DFT results

thallium mercury cadmium telluride (Tl2Hg3Cd5Te9) (space group Cm, No. 8) / a fit to the RPA's screening (on r²SCAN's bands) / inverse range of the screening: 1.12 Å⁻¹
Fe6H (space group C2/m) / r²SCAN / bulk modulus: 170 GPa
Ag4Se (space group P-3m1) / r²SCAN+rVV10 / volume: 18.1 Å³ per atom
PdH2S4O14 (space group P2_1/c, No. 14) / r²SCAN+rVV10 / bulk modulus: 25 GPa
PBrCl4 (space group P4/nmm), (102) surface / r²SCAN+rVV10 / surface energy: 0.21 J/m²
Sb2TeS2 (space group P2/c) / optB86b-vdW / density: 5.18 g/cm³ / energy above competing phases: 125 meV/atom
ordered In0.375Al0.625As (space group Pm, No. 6) / HSE / calculated band gap: 1.79 eV
silver indium sulfide (AgInS2) (space group R-3m, No. 166) / r²SCAN / bulk modulus: 76 GPa [experiment: AgInS2 (chalcopyrite, I-42d): bulk modulus = 54.1 GPa]